DFT results

slab model of the orthorhombic Pca21 HfO2 (110) surface (free-standing, 8 cation layers), polar axis along c, in-plane lattice parameters relaxed, areas refer to the as-cut cell, clean surfaces
functional: r²SCAN+rVV10
remark: not checked against measurements
lower principal in-plane strain from the bulk's lattice (positive if tensile): -0.62 %
higher principal in-plane strain from the bulk's lattice (positive if tensile): 1.20 %
energy gained by relaxing the in-plane lattice: 5.3 meV per cation

slab model of the orthorhombic Pca21 ZrO2 (001) surface (free-standing, 6 cation layers), polar along c, unpassivated, lateral cell optimized, areas and face polarities as cut
functional: r²SCAN+rVV10
remark: not checked against measurements; the film left that phase as it relaxed, and what it became depends on the search
lower principal in-plane strain from the bulk's lattice (positive if tensile): -7.37 %
higher principal in-plane strain from the bulk's lattice (positive if tensile): 6.48 %
energy gained by relaxing the in-plane lattice: 184.9 meV per cation

slab model of the monoclinic Hf0.5Zr0.5O2 (001) surface (P21/c, free-standing, 8 cation layers), alternating Hf/Zr planes, optimized in-plane lattice constants, areas from the as-cut cell, no adsorbates
functional: r²SCAN+rVV10
remark: not checked against measurements
lower principal in-plane strain from the bulk's lattice (positive if tensile): -3.23 %
higher principal in-plane strain from the bulk's lattice (positive if tensile): 1.34 %
energy gained by relaxing the in-plane lattice: 31.5 meV per cation